Computed values

compound, space group, theory, remark, result
LiMn4Ir2Pt5, "P4/mmm, tetragonal", r²SCAN, -, largest site-resolved magnetic moment 3.78 Bohr magnetons; μ_0M_s 0.00 T; magnitude of the spin polarization at the Fermi level 0.00 %; min(E_non-FM) − EFM -208 meV per magnetic atom
Mg2MnNi2Ga, "C2, monoclinic", r²SCAN, -, largest site-resolved magnetic moment 3.46 Bohr magnetons; μ_0M_s 0.00 T; magnitude of the spin polarization at the Fermi level 0.00 %; min(E_non-FM) − EFM -32 meV per magnetic atom
K2Ba2Fe3Ru5As4P4, "P1, triclinic", r²SCAN, -, largest site-resolved magnetic moment 2.72 Bohr magnetons; μ_0M_s 0.06 T; magnitude of the spin polarization at the Fermi level 29 %; min(E_non-FM) − EFM -121 meV per magnetic atom
Ge3MoO6, "P-1, triclinic", r2SCAN+U+rVV10, -, largest site-resolved magnetic moment 1.62 Bohr magnetons; μ_0M_s 0.00 T; min(E_non-FM) − EFM -458 meV per magnetic atom
CsMnIrH6, "P3m1, trigonal", r²SCAN, the magnetic order is undecided, largest site-resolved magnetic moment 3.95 Bohr magnetons; μ_0M_s 0.32 T; min(E_non-FM) − EFM 0.0 meV per magnetic atom
Ti2VTeSe4, P-1, r2SCAN+rVV10, -, largest site-resolved magnetic moment 1.96 Bohr magnetons; μ_0M_s 0.00 T; magnitude of the spin polarization at the Fermi level 0.00 %; min(E_non-FM) − EFM -58 meV per magnetic atom
Sr2MgIrO6, "I4/m, tetragonal", r²SCAN, -, largest site-resolved magnetic moment 1.11 Bohr magnetons; μ_0M_s 0.00 T; min(E_non-FM) − EFM -83 meV per magnetic atom
NiGaAlS4, "P4_122, tetragonal", r2SCAN+rVV10, -, largest site-resolved magnetic moment 1.39 Bohr magnetons; μ_0M_s 0.00 T; min(E_non-FM) − EFM -20.9 meV per magnetic atom
Y7Ge, "Cmcm, orthorhombic", r²SCAN, -, largest site-resolved magnetic moment 0.41 Bohr magnetons; μ_0M_s 0.00 T; magnitude of the spin polarization at the Fermi level 0.00 %; min(E_non-FM) − EFM -28 meV per magnetic atom
Ni2CrS4, "Imma, orthorhombic", r²SCAN, -, largest site-resolved magnetic moment 2.56 Bohr magnetons; μ_0M_s 0.22 T; magnitude of the spin polarization at the Fermi level 69 %
YMn2GeSi, "I4mm, tetragonal", r²SCAN, -, largest site-resolved magnetic moment 3.36 Bohr magnetons; μ_0M_s 0.00 T; magnitude of the spin polarization at the Fermi level 0.00 %; min(E_non-FM) − EFM -44 meV per magnetic atom
Co3C2, "Pnma, orthorhombic", r²SCAN, -, largest site-resolved magnetic moment 1.05 Bohr magnetons; μ_0M_s 0.00 T; magnitude of the spin polarization at the Fermi level 0.00 %; min(E_non-FM) − EFM -19 meV per magnetic atom
KIrO4, "I4_1/amd, tetragonal", HSE, -, largest site-resolved magnetic moment 0.58 Bohr magnetons; μ_0M_s 0.00 T; min(E_non-FM) − EFM -10 meV per magnetic atom
FePdSnGeS4, "Pc, monoclinic", r2SCAN+rVV10, -, largest site-resolved magnetic moment 3.20 Bohr magnetons; μ_0M_s 0.00 T; min(E_non-FM) − EFM -80 meV per magnetic atom
FeCuAsI, R-3m, r2SCAN+rVV10, -, largest site-resolved magnetic moment 3.19 Bohr magnetons; μ_0M_s 0.00 T; min(E_non-FM) − EFM -228 meV per magnetic atom
NiPd3, P63/mmc, r²SCAN, -, largest site-resolved magnetic moment 1.23 Bohr magnetons; μ_0M_s 0.43 T; magnitude of the spin polarization at the Fermi level 70 %